Calculated properties

Q: What does PET-OMAD-S (machine-learned potential) give for InZn$_4$Al$_2$ in No. 12 (remark: doubtful)?
A: The lowest optical phonon at the zone centre (negative if imaginary) is 51.40 cm⁻¹.

Task: estimate the HSE result for CoCN$_2$ in No. 194.
Answer: density of states within about 0.2 eV of the Fermi level 0.272 states/eV per atom